BaSrTi2N4 in I-4 / optB88-vdW / volume per atom 16.7 Å³/atom